MgLiGe in #189 | PBE | calculated density 3.24 g/cm^3 | decomposition energy ΔEd (compound minus competing phases) 8 meV/atom | cohesive energy (E_coh) 2.58 eV/atom | DOS at the Fermi level 0.28 per eV per atom
NiTm2Ge6 in #38 | r2SCAN | calculated density 8.27 g/cm^3 | decomposition energy ΔEd (compound minus competing phases) 18 meV/atom | DOS at the Fermi level 0.22 per eV per atom
Hf in #223 | PBE | calculated density 13.15 g/cm^3 | cohesive energy (E_coh) 6.17 eV/atom | DOS at the Fermi level 2.58 per eV per atom [experimental value: Hf (P63/mmc): cohesive energy 619 kJ/mol (atomisation enthalpy); Hf (hexagonal, P63/mmc): density 13.28 g/cm³ (293 K)]
Ar2BiMoF6 in #225 | r²SCAN+U | calculated density 4.97 g/cm^3 | decomposition energy ΔEd (compound minus competing phases) 73 meV/atom
SbSeI in #62 | r2SCAN | calculated density 5.35 g/cm^3 | decomposition energy ΔEd (compound minus competing phases) -32 meV/atom | cohesive energy (E_coh) 2.47 eV/atom [experimental value: density 5.88 g/cm³ (298 K, X-ray)]
TmPt2Sn in P63/mmc | PBE | calculated density 13.97 g/cm^3 | decomposition energy ΔEd (compound minus competing phases) -17 meV/atom | DOS at the Fermi level 0.45 per eV per atom
Cs2ZnSiO4 in Cm | r2SCAN | calculated density 5.14 g/cm^3 | decomposition energy ΔEd (compound minus competing phases) 16 meV/atom | cohesive energy (E_coh) 4.64 eV/atom
PdFeO4 in #65 | r2SCAN | calculated density 6.47 g/cm^3 | cohesive energy (E_coh) 4.26 eV/atom | DOS at the Fermi level 0.121 per eV per atom
Y2S3 in #62 | r²SCAN+rVV10 | calculated density 4.25 g/cm^3 | decomposition energy ΔEd (compound minus competing phases) -39 meV/atom | cohesive energy (E_coh) 6.01 eV/atom [experimental value: Y2S3 (P21/m): cohesive energy 5.91 eV per atom (heats of formation); Y2S3 (δ, P21/m): density 3.87 g/cm³]
GaBiCs2Br6 in #12 | rev-vdW-DF2 | calculated density 4.48 g/cm^3
MgBeS2 in I-42d | r2SCAN | calculated density 2.23 g/cm^3 | decomposition energy ΔEd (compound minus competing phases) 63 meV/atom | cohesive energy (E_coh) 4.24 eV/atom
Ca2Si in Fm-3m | r²SCAN+rVV10 | calculated density 1.98 g/cm^3 | decomposition energy ΔEd (compound minus competing phases) 10 meV/atom | cohesive energy (E_coh) 3.63 eV/atom [experimental value: Ca2Si (PbCl2 type, Pnma): density 2.17 g/cm³]
W3MoC4 in P-6m2 | PBE | calculated density 13.76 g/cm^3 | decomposition energy ΔEd (compound minus competing phases) 1 meV/atom | cohesive energy (E_coh) 8.01 eV/atom | DOS at the Fermi level 0.18 per eV per atom
NaBiV2O6 in P4mm | r2SCAN | calculated density 6.29 g/cm^3 | cohesive energy (E_coh) 5.18 eV/atom | DOS at the Fermi level 0.12 per eV per atom
β-TeI | r²SCAN+D4 | calculated density 5.32 g/cm^3 | decomposition energy ΔEd (compound minus competing phases) -1 meV/atom [experimental value: density 5.57 g/cm³ (β, single crystal, observed density, direct density measurement)]
BeSiN2 in #115 | PBE | calculated density 3.21 g/cm^3 | decomposition energy ΔEd (compound minus competing phases) 8 meV/atom | cohesive energy (E_coh) 5.90 eV/atom [experimental value: BeSiN2 (wurtzite, P63mc): density 3.24 g/cm³ (calculated from lattice parameters, X-ray)]
MnU2 in #191 | r2SCAN | calculated density 17.10 g/cm^3 | cohesive energy (E_coh) 4.75 eV/atom | DOS at the Fermi level 1.387 per eV per atom
AuGd2 in #62 | r2SCAN | calculated density 10.42 g/cm^3 | cohesive energy (E_coh) 4.43 eV/atom | DOS at the Fermi level 0.66 per eV per atom
SnCuZr in #216 | PBE | calculated density 7.48 g/cm^3 | cohesive energy (E_coh) 4.60 eV/atom | DOS at the Fermi level 0.56 per eV per atom
Mn6SmGe6 in #191 | r2SCAN | calculated density 7.92 g/cm^3 | decomposition energy ΔEd (compound minus competing phases) 64 meV/atom | DOS at the Fermi level 0.29 per eV per atom
LiCaP in Pnma | r2SCAN | calculated density 2.27 g/cm^3 | decomposition energy ΔEd (compound minus competing phases) -80 meV/atom | cohesive energy (E_coh) 3.55 eV/atom
Cr3B2 in #127 | PBE | calculated density 6.60 g/cm^3 | cohesive energy (E_coh) 5.41 eV/atom | DOS at the Fermi level 0.79 per eV per atom [experimental value: Cr3B2 (phase not stated): density 6.14 g/cm³ (288 K)]
CuSiO2F2 in #11 | r²SCAN+rVV10 | calculated density 3.61 g/cm^3 | decomposition energy ΔEd (compound minus competing phases) 78 meV/atom | cohesive energy (E_coh) 5.11 eV/atom
Ni11Ge2Te4 in #99 | r²SCAN+rVV10 | calculated density 8.45 g/cm^3 | decomposition energy ΔEd (compound minus competing phases) 23 meV/atom | cohesive energy (E_coh) 4.46 eV/atom | DOS at the Fermi level 0.51 per eV per atom
MnCsSb in #129 | PBE | calculated density 4.91 g/cm^3 | cohesive energy (E_coh) 2.64 eV/atom
LiGaGe-type ZnLiSb | PBE | calculated density 5.18 g/cm^3 | decomposition energy ΔEd (compound minus competing phases) -37 meV/atom | cohesive energy (E_coh) 2.17 eV/atom [experimental value: density 5.222 g/cm³ (GaGeLi type)]
LiGaBr3 in P21/m | r²SCAN+rVV10 | calculated density 3.97 g/cm^3 | decomposition energy ΔEd (compound minus competing phases) -19 meV/atom | cohesive energy (E_coh) 3.05 eV/atom
Zr2ZnNaF11 in #12 | r2SCAN | calculated density 3.74 g/cm^3 | decomposition energy ΔEd (compound minus competing phases) 4 meV/atom | cohesive energy (E_coh) 5.21 eV/atom
CaB2O4 in Cc | PBE | calculated density 3.23 g/cm^3 | cohesive energy (E_coh) 6.50 eV/atom [experimental value: CaB2O4 (calciborite, Pccn): density 2.88 g/cm³ (directly measured, natural mineral)]
CrO(OH) in R3m | PBE | calculated density 4.01 g/cm^3 | decomposition energy ΔEd (compound minus competing phases) 7 meV/atom | cohesive energy (E_coh) 4.78 eV/atom [experimental value: CrO(OH) (bracewellite, Pnma): density 4.47 g/cm³ (single crystal)]
LiOH·H2O in Cmc21 | r²SCAN+D4 | calculated density 1.55 g/cm^3 | decomposition energy ΔEd (compound minus competing phases) 74 meV/atom [experimental value: LiOH(H2O) (monoclinic, C2/m): density 1.51 g/cm³]
TiK2O3 in #36 | PBE | calculated density 2.44 g/cm^3 | cohesive energy (E_coh) 5.17 eV/atom [experimental value: TiK2O3 (Cmcm): density 3.1 g/cm³]